Computed values

According to r2SCAN, a (100) slab of CaMn<sub>4</sub>Al<sub>8</sub> [I4/mmm] (top layer Al, then Al and 4 Mn and, on the other side, top layer CaAl<sub>4</sub>, then Al) has an average surface energy of the two slab faces of 1.34 J/m^2 and a directionally averaged mean tensile surface stress f of 0.6 N/m.
At the r2SCAN level, a (010) slab of Ba<sub>9</sub>Nb<sub>10</sub>O<sub>30</sub> [P-1] (top layer O (out of NbO<sub>2</sub>), then Ba (out of BaO), 2 O (out of NbO<sub>2</sub>), BaO, NbO<sub>2</sub>, BaO, NbO<sub>2</sub>, BaO, NbO<sub>2</sub> and BaO and, on the other side, top layer Nb (out of NbO<sub>2</sub>), then O (out of BaO), NbO (out of NbO<sub>2</sub>) and BaO) shows an average surface energy of the two slab faces of 1.44 J/m^2 and a directionally averaged mean tensile surface stress f of 0.3 N/m.
According to r2SCAN, a (02-21) slab of Cu<sub>3</sub>VTe<sub>3</sub>S [R3m] (top layer Cu, then 2 Cu and, on the other side, top layer V, then TeS) has an average surface energy of the two slab faces of 0.53 J/m^2 and a directionally averaged mean tensile surface stress f of 0.1 N/m.
According to r2SCAN, the (111) facet of TbNi4Au [F-43m] (terminated by 3 Ni over Au and, on the other side, terminated by Tb over Ni) has an average surface energy of the two slab faces of 1.84 J/m^2 and a directionally averaged mean tensile surface stress f of 1.6 N/m.
At the r2SCAN level, a (111) slab of B2 YbZn (top layer Yb, then Zn and, on the other side, top layer Zn, then Yb) shows an average surface energy of the two slab faces of 1.07 J/m^2 and a directionally averaged mean tensile surface stress f of 0.5 N/m.
According to r2SCAN, a (0001) slab of hexagonal InN (top layer N, then In and, on the other side, top layer In, then N) has an average surface energy of the two slab faces of 2.13 J/m^2 and a directionally averaged mean tensile surface stress f of -1.4 N/m.
According to r2SCAN, the (001) surface of LaAlGe [I41md] (ending in half a plane of La over Ge and, on the other side, ending in half a plane of La over Al) has an average surface energy of the two slab faces of 1.26 J/m^2 and a directionally averaged mean tensile surface stress f of 1.0 N/m.
According to r2SCAN, a (10-1) slab of Au<sub>2</sub>InGa [P2<sub>1</sub>/m] (top layer Au, then In and, on the other side, top layer Au, then 2 Ga) has an average surface energy of the two slab faces of 0.90 J/m^2 and a directionally averaged mean tensile surface stress f of -0.7 N/m.
At the r2SCAN level, a (111) slab of Cu<sub>2</sub>ScO<sub>4</sub> [C2/c] (top layer Cu, then 2 O and, on the other side, top layer 2 O, then ScO) shows an average surface energy of the two slab faces of 1.17 J/m^2, a filled surface-state level above E<sub>v</sub> of 0.36 eV and a directionally averaged mean tensile surface stress f of 2.7 N/m.
According to r2SCAN, a (01-12) slab of V<sub>2</sub>Fe<sub>3</sub>Ge<sub>2</sub> [R3m] (top layer half a plane of Fe, then 2 V and, on the other side, top layer half a plane of Fe, then 2 Ge) has an average surface energy of the two slab faces of 2.79 J/m^2 and a directionally averaged mean tensile surface stress f of 1.4 N/m.
At the r2SCAN level, a (0001) slab of ω-WB<sub>2</sub> (top layer W, then B and, on the other side, top layer 2 B, then W) shows an average surface energy of the two slab faces of 2.95 J/m^2 and a directionally averaged mean tensile surface stress f of 8.5 N/m.
At the r2SCAN level, a (101) slab of CrMnAs [P4/nmm] (top layer Mn, then Cr) shows an average surface energy of the two slab faces of 1.07 J/m^2 and a directionally averaged mean tensile surface stress f of 0.4 N/m.
At the r2SCAN level, a (10-1) slab of AgHgPS<sub>4</sub> [Pc] (top layer S, then 2 S and, on the other side, top layer S, then AgHgP) shows an average surface energy of the two slab faces of 0.30 J/m^2 and a directionally averaged mean tensile surface stress f of 0.1 N/m.
According to r2SCAN, a (0001) slab of Sr<sub>4</sub>Mn<sub>3</sub>Ge<sub>3</sub>O<sub>15</sub> [P6<sub>3</sub>/m] (top layer Sr<sub>4</sub>Ge<sub>3</sub>O<sub>9</sub>, then Mn<sub>3</sub>O<sub>6</sub> and, on the other side, top layer Mn<sub>3</sub>O<sub>6</sub>, then Sr<sub>4</sub>Ge<sub>3</sub>O<sub>9</sub>) has an average surface energy of the two slab faces of 1.15 J/m^2 and a directionally averaged mean tensile surface stress f of 1.4 N/m.
At the r2SCAN+rVV10 level, a (01-120) slab of HgGa<sub>4</sub>As<sub>4</sub>Se [R3m] (top layer Se, then HgGa<sub>4</sub>As<sub>4</sub> and, on the other side, top layer HgGa<sub>4</sub>As<sub>4</sub>, then Se) shows an average surface energy of the two slab faces of 0.73 J/m^2 and a directionally averaged mean tensile surface stress f of 0.5 N/m.
According to r2SCAN, a (100) slab of Y<sub>2</sub>IrAgC [P4/mmm] (top layer YIrC, then YAg and, on the other side, top layer YAg, then YIrC) has an average surface energy of the two slab faces of 1.18 J/m^2 and a directionally averaged mean tensile surface stress f of 1.9 N/m.
At the r2SCAN level, a (0001) slab of Ca<sub>2</sub>PdAuAs<sub>2</sub> [P-6m2] (top layer half a plane of Ca, then PdAs and, on the other side, top layer half a plane of Ca, then AuAs) shows an average surface energy of the two slab faces of 1.02 J/m^2 and a directionally averaged mean tensile surface stress f of -0.7 N/m.
According to r2SCAN, a (013) slab of weberite-type Ag<sub>2</sub>MgGaF<sub>7</sub> (top layer 2 F, then F and Ag<sub>3</sub>Ga and, on the other side, top layer 2 F, then F and F) has an average surface energy of the two slab faces of 0.60 J/m^2, a filled surface-state level above E<sub>v</sub> of 0.66 eV and a directionally averaged mean tensile surface stress f of 0.6 N/m.
At the r2SCAN level, a (01-18) slab of Zn<sub>2</sub>SeS [R3m] (top layer Zn<sub>2</sub>SeS, then Zn<sub>2</sub>SeS) shows an average surface energy of the two slab faces of 0.46 J/m^2 and a directionally averaged mean tensile surface stress f of 0.3 N/m.
According to r2SCAN+rVV10, the (10-11) surface of Ba2AgAuP2 [P-6m2] (ending in Ag over P and, on the other side, ending in Ba over Au) has an average surface energy of the two slab faces of 0.98 J/m^2 and a directionally averaged mean tensile surface stress f of 0.4 N/m.
According to r2SCAN, the (110) surface of TmNi4Cd [F-43m] (ending in 2 Ni over TmNi2Cd and, on the other side, ending in TmNi2Cd over 2 Ni) has an average surface energy of the two slab faces of 1.99 J/m^2 and a directionally averaged mean tensile surface stress f of 1.3 N/m.
At the r2SCAN level, a (001) slab of Sr<sub>2</sub>GaSbO<sub>6</sub> [I4/m] (top layer GaSbO<sub>4</sub>, then Sr<sub>2</sub>O<sub>2</sub> and, on the other side, top layer Sr<sub>2</sub>O<sub>2</sub>, then GaSbO<sub>4</sub>) shows an average surface energy of the two slab faces of 1.32 J/m^2, a filled surface-state level above E<sub>v</sub> of 0.33 eV, an energy of the lowest unoccupied surface state below the CBM of 0.83 eV and a directionally averaged mean tensile surface stress f of 2.1 N/m.
According to r2SCAN, a (001) slab of MnNi<sub>2</sub>Al<sub>3</sub> [P4/mmm] (top layer Al, then Ni, Al and Ni and, on the other side, top layer Mn, then Al) has an average surface energy of the two slab faces of 1.98 J/m^2 and a directionally averaged mean tensile surface stress f of 0.2 N/m.
At the r2SCAN level, a (001) slab of MgZr<sub>3</sub>N<sub>4</sub> [I4/mmm] (top layer MgZrN<sub>2</sub>, then Zr<sub>2</sub>N<sub>2</sub> and, on the other side, top layer Zr<sub>2</sub>N<sub>2</sub>, then MgZrN<sub>2</sub>) shows an average surface energy of the two slab faces of 1.46 J/m^2 and a directionally averaged mean tensile surface stress f of 3.2 N/m.
According to r2SCAN, a (011) slab of Y<sub>2</sub>Ru<sub>2</sub>In [Immm] (top layer In, then YRu and, on the other side, top layer YRu, then YRu) has an average surface energy of the two slab faces of 1.45 J/m^2 and a directionally averaged mean tensile surface stress f of 1.2 N/m.
According to r2SCAN, a (110) slab of Ti<sub>4</sub>O<sub>5</sub> [I4/m] (top layer O, then Ti and, on the other side, top layer TiO, then TiO) has an average surface energy of the two slab faces of 1.68 J/m^2 and a directionally averaged mean tensile surface stress f of 3.2 N/m.
At the r2SCAN level, a (011) slab of Ba<sub>3</sub>MgGeN<sub>4</sub> [Pnna] (top layer Ba, then MgN<sub>2</sub> and, on the other side, top layer Ge, then BaN) shows an average surface energy of the two slab faces of 0.93 J/m^2, an energy of the lowest unoccupied surface state below the CBM of 0.79 eV and a directionally averaged mean tensile surface stress f of 0.5 N/m.
According to r2SCAN+rVV10, the (001) surface of Mg4Te3Se [P-4m2] (ending in half a plane of Mg over Te, Mg and Se and, on the other side, ending in half a plane of Mg over Te, Mg, Te, Mg and Se) has an average surface energy of the two slab faces of 0.69 J/m^2, a filled surface-state level above E<sub>v</sub> of 0.86 eV and a directionally averaged mean tensile surface stress f of -0.5 N/m.
At the r2SCAN level, a (10-11) slab of Y<sub>5</sub>Hf<sub>3</sub>N<sub>8</sub> [R-3m] (top layer half a plane of Y<sub>2</sub>Hf<sub>2</sub>, then 4 N) shows an average surface energy of the two slab faces of 2.70 J/m^2 and a directionally averaged mean tensile surface stress f of -0.7 N/m.
At the r2SCAN level, the (111) surface of Mg5Pd10Si16 [F-43m] (ending in 3 Pd over 3 Si and, on the other side, ending in MgSi6 over Mg) shows an average surface energy of the two slab faces of 1.10 J/m^2 and a directionally averaged mean tensile surface stress f of 1.1 N/m.
At the r2SCAN+rVV10 level, the (001) surface of CuHg2GaTe4 [I-4] (ending in CuHg over 2 Te and, on the other side, ending in 2 Te over HgGa) shows an average surface energy of the two slab faces of 0.68 J/m^2 and a directionally averaged mean tensile surface stress f of 0.8 N/m.
At the r2SCAN level, a (112) slab of LaIrGe [I4<sub>1</sub>md] (top layer Ir, then La and, on the other side, top layer Ge, then La) shows an average surface energy of the two slab faces of 1.10 J/m^2 and a directionally averaged mean tensile surface stress f of 0.4 N/m.